Simulation summary

a-InGaZnO (In:Ga:Zn = 2:1:3), O atom (bonded to 1 In and 3 Zn; 2.96 Å from the defect) at interstitial H (charge +1; as a hydroxyl; nearest metals Zn at 2.3 Å, Zn at 2.3 Å, Zn at 2.7 Å, Zn at 2.7 Å and Ga at 2.8 Å)
functional: LAK on r2SCAN geometries
remark: such values missed their lab check; a learned potential made the glass
C_Q(¹⁷O): 2.49 MHz

surface reaction Ru(C₂H₅)(CO)₂_ads → Ru(C₂H₅)(CO)_ads + CO_ads over Ru(10-11)
functional: optB88-vdW//rev-vdW-DF2
remark: the same calculation in rev-vdW-DF2 missed its lab check
barrier height from the adsorbed reactant to the transition state: 0.07 eV

elementary step AlClI* → AlI* + Cl* at the Al/Sc-terminated (111) surface of Al₃Sc
functional: rev-vdW-DF2
remark: this method missed its lab check
barrier height from the adsorbed reactant to the transition state: 0.22 eV

layered hexagonal GaN, held flat, with Si substituted on 6.25% of cation sites and 2.08% of cation sites left vacant for charge compensation, fully relaxed Ga₄₄Si₃N₄₈ supercell, one special quasi-random structure
functional: HSE06 on r2SCAN+rVV10 geometries
remark: not checked against measurements
relative energy with respect to the wurtzite phase: 460.3 meV per formula unit

step HBr* + O* → OH* + Br* on the (321) facet of Mo
functional: rev-vdW-DF2
d(Br–H) at the transition state for the bond being cleaved: 1.47 Å
H-O bond length in the transition state (forming bond): 2.30 Å
magnitude of the imaginary frequency at the transition state in the rigid-slab approximation: 30 cm^-1
Bader charge on the adsorbate in the transition state (net): -1.01 e
ΔE_ZPE‡ for the forward reaction: 0.01 eV

wurtzite AlN alloyed with Li and V at 4.17% and 4.17% of the cation sites, respectively, fully relaxed Al₄₄Li₂V₂N₄₈ supercell, one special quasi-random structure
functional: PBEsol
remark: the same calculation in r2SCAN+rVV10 missed its lab check
kt²: 8.6 %

wurtzite GaN, Ir at an interstitial site (Irᵢ), net magnetization 0 μB (q = +3), 1 μB (q = +2), metastable geometry for q = +2
functional: HSE06
remark: one charge is never the lowest (negative U); such energies were too low in their lab check
vertical PL energy, conduction band electron captured by the defect at q = +3: 0.52 eV
vertical photoionization energy for electron emission from charge state +2: 2.64 eV
vertical luminescence energy for valence-band hole capture, initial defect charge +2: 0.57 eV
optical ionization energy (vertical) for hole detrapping from charge +3: 2.69 eV

Si₀.₅Ge₀.₅(100)-(2×1) with one F per dimer atom, etch step (*Ge)(*GeF)(*Si)SiF + HF(g) → (*Ge)(*Si)SiF2 + *GeHF (HF breaking the Si-Ge dimer bond), one Si at the site coordinated before the step to F at 1.59 Å, Si at 2.36 Å and Ge at 2.39 and 2.47 Å, 1.22 nm² simulation cell
functional: HSE06-D3(BJ)//r2SCAN+rVV10
remark: r2SCAN+rVV10 missed its lab check on barriers; one random arrangement of the alloy
intrinsic activation energy (relative to the adsorbed reactant): 1.36 eV
ΔETS (relative to the separated reactants): 1.00 eV
activation energy of the reverse reaction: 2.50 eV

amorphous In-Ga oxide (In:Ga = 1:2), In atom (bonded to 6 O; 2.59 Å from the defect) at interstitial H (charge +1; as a hydroxyl; nearest metals Ga at 2.5 Å, In at 2.6 Å, In at 2.6 Å, In at 2.9 Å and In at 2.9 Å)
functional: HSE06 on r2SCAN geometries
remark: such values missed their lab check, which had only other elements; a learned potential made the glass; includes a lasting rearrangement of the glass; the sign means little, as η is near 1
C_Q (e²qQ/h) of ¹¹⁵In: 219 MHz

OH-terminated α-Al₂O₃(0001) with 15.3 bridging OH nm⁻², band of the Al-O stretch of OH bonded to two Al (one mode per cell) at the reacting site after the step O-H* + MoF6 → O-MoF5* + HF, cell area 1.4 nm²
functional: PBEsol
remark: such values missed their lab check in r2SCAN+rVV10; the product may have lower forms; less sure, as it couples to atoms that were held
harmonic frequency: 685 cm^-1

cubic C (Fd-3m, no. 227), substitutional In (In_C)
functional: HSE06
nearest-neighbour In–C distance, charge state +1: 1.89 Å
distance of the In atom from the lattice site, charge +1: 0.02 Å
nearest-neighbour In–C distance, charge state 0: 1.88 Å
distance of the In atom from the lattice site, charge 0: 0.02 Å
nearest-neighbour In–C distance, charge state -1: 1.89 Å
distance of the In atom from the lattice site, charge -1: 0.01 Å

aqueous Al(OH)₂(H₂O)-NHAl(OH)₂(H₂O) + NH₃ reaction (Al–N cleavage, AlN cluster model), extra explicit waters: 3, etchant: 1 M, path: new group binds to the metal first
functional: ωB97M-V/SMD//B3LYP-D4
remark: this method missed its lab check; includes the metal's uptake of water; the metal may hold too few waters; forms with a further bridge, which can be much lower, were left out
ΔEel(separated reactants → reactant complex): -105.1 kJ/mol
TS1 electronic energy relative to the free reactants (Al-N bond forms): -53.8 kJ/mol
relative electronic energy of the intermediate with the bond uncleaved and a new ligand other than water at the metal center (separated reactants = 0): -96.9 kJ/mol
electronic energy ΔE of the second TS (rupture of the Al–N bond) measured from the separated reactants: -34.4 kJ/mol
relative electronic energy of the product complex (separated reactants set to zero): -111.6 kJ/mol

the aqueous cleavage of the Si-N bond of Si(OH)3-NH2 (a cluster model of silicon nitride) by H3PO4, 2 further explicit waters, etchant at 1 mol/L, associative path
functional: ωB97M-V/SMD//B3LYP-D4
remark: this method missed its lab check; the change with temperature is unreliable; ωB97M-V's Si-N barriers are far below those from measured etch rates
largest free energy barrier at 80 °C measured from the reactants or any preceding minimum: 28.9 kJ/mol
base-10 logarithm of the per-bond Eyring rate in s⁻¹ at 80 °C and an etchant concentration of 1 mol L⁻¹: 8.6
largest free energy barrier at 160 °C measured from the reactants or any preceding minimum: 28.6 kJ/mol
base-10 logarithm of the per-bond Eyring rate in s⁻¹ at 160 °C and an etchant concentration of 1 mol L⁻¹: 9.5

vitreous Y₂Si₂O₇, reaction Si-O + H2O → Si-OH + H-O of one molecule with one Si-O bond, for a representative 1.64 Å bond between the Si under attack (bound to 4 O) and the leaving-group O (bound to 1 Si and 2 Y, at 97° and 124° to the bond)
functional: r2SCAN+rVV10
remark: barely checked against measurements; a learned potential made the glass; other bonds change too; probably about 0.2 eV too low, to judge by coupled cluster on molecules; the search is unsure in glasses with a metal; the highest of 2 saddles; includes the molecule's move from another atom, where it may react more easily; a higher saddle may lie on the way
activation barrier ΔE‡ referenced to the molecule's most stable precursor state at the bond: 1.48 eV

monoclinic ordered Hf₀.₅Zr₀.₅O₂ (Pc, no. 7), Sc atom occupying a Hf lattice site (Sc_Hf), polar orthorhombic phase, Hf and Zr in alternate (001) planes, charge -1, atom: Zr with 7 O at 2.01 to 2.28 Å, 3.7 Å from the defect
functional: r²SCAN
ground-state partial charge on zirconium from Bader analysis: 2.66 e
change in Zr Bader charge relative to the perfect crystal: -0.01 e

gas-phase reaction RhH(CO)4 → RhH(CO)3 + CO
functional: a collision-limit estimate on CCSD(T)//PBE0-D3(BJ) with Lindemann falloff
remark: not checked against measurements
log10 of the upper-bound first-order rate constant (s⁻¹) at 300 °C under 100 Pa of N₂: 6.2

the gas-phase ion-pair formation e⁻ + B(GeH3)Cl2 → BCl2⁺ + GeH3⁻ + e⁻
functional: r2SCAN-D4//ωB97X-D3(BJ)
remark: not checked against measurements
thermochemical threshold at 0 K: 9.11 eV

gas-phase reaction InMe2(nPr) → InMe2 + nPr
functional: a collision-limit estimate on PBE0-D3(BJ)
remark: not checked against measurements
log10 of an upper bound on the high-pressure rate constant in s⁻¹ at 200 °C: -6.6
log10 of an upper bound on the high-pressure rate constant in s⁻¹ at 300 °C: -2.0
log10 of an upper bound on the high-pressure rate constant in s⁻¹ at 400 °C: 1.2

cubic In₂O₃, O monovacancy (V_O), net magnetization 0 μB (q = +2), 1 μB (q = +1)
functional: HSE06
remark: the host also self-traps holes; from an extrapolated curve; such barriers missed their lab check, and real ones can be far lower
classical thermal barrier for hole capture from the 1D configuration-coordinate model, starting charge state +1: 1.12 eV
activation barrier for capture of a hole at charge +1, Marcus model: 2.24 eV

beta-Ga₂O₃ (C2/m, no. 12), Cl atom occupying an O lattice site (Cl_O), O_3c site (2 oct. Ga nearest neighbors), charge +1 e, defect conc. 1E20/cm³, w/o free-carrier scattering, directional avg.
functional: PBEsol (partly with r2SCAN force constants) + T-matrix and Boltzmann transport
remark: the same calculation in r2SCAN missed its lab check on dopants that give free carriers; the defect's scattering is probably a little low
lattice thermal conductivity (T = 300 K, boundary mean free path Λb = 20 nm): 5.26 W/(m·K)
lattice thermal conductivity (T = 300 K, boundary mean free path Λb = 100 nm): 8.37 W/(m·K)
lattice thermal conductivity (T = 300 K, boundary mean free path Λb = 1000 nm): 12.6 W/(m·K)

the gas-phase reaction Hf(NEt2)4 + H2O → Hf(NEt2)3(OH) + HNEt2
functional: ωB97M-V//PBE0-D3(BJ)
remark: not checked against measurements
enthalpy change of the reaction at 298 K: -66.9 kJ/mol
ΔrG (298 K, 1 bar): -80 kJ/mol
ΔrG (500 K, 1 bar): -91 kJ/mol
ΔrG (700 K, 1 bar): -103 kJ/mol

amorphous Si3N4 with 4.3 NH2 and 4.3 NH per nm², carrying the product of Ru(dmbd)(CO)3 → Ru(dmbd)(CO)2* + CO, H2 adsorbed, surface cell area 1.16 nm², p = 10 Pa
functional: transition-state theory on HSE06-D3(BJ)//r2SCAN+rVV10
remark: not checked against measurements; one patch of a glass that a learned potential made; the slab has a lower form
log10 of the equilibrium fractional coverage of the molecular (non-dissociated) precursor state at 250 °C, ignoring its reactions: -7.9

a-InGaZnO (In:Ga:Zn = 5:1:3), O atom (bonded to 3 In and 1 Zn; 2.56 Å from the defect) at an O vacancy holding one H (charge -1; as H on metal; the missing O was bonded to 2 In, 1 Ga and 1 Zn; nearest metals In at 1.8 Å, In at 1.9 Å, In at 2.7 Å, In at 3.3 Å and Ga at 3.6 Å)
functional: r²SCAN
remark: such values missed their lab check; a learned potential made the glass; it may ionize in a larger cell; metals trap two of the electrons, and in HSE06 such forms are almost never as stable as charge +1
C_Q(¹⁷O): -1.52 MHz
quadrupolar asymmetry: 0.89

tetragonal HfCuSi₂ (P4/nmm, no. 129), r2SCAN-relaxed structure
functional: PBEsol + Boltzmann transport with a constant mean free path
remark: the same calculation in r2SCAN missed its lab check
ordinary RH at 295 K (H ∥ a, low-field limit, negative if electron-like): 6.12 ×10⁻¹⁰ m³/C
weak-field ordinary Hall constant at 295 K for a c-axis field (positive if hole-like): 1.37 ×10⁻¹⁰ m³/C
295 K ordinary Hall coeff. (low field, avg. over directions, − for electrons, + for holes): 4.54 ×10⁻¹⁰ m³/C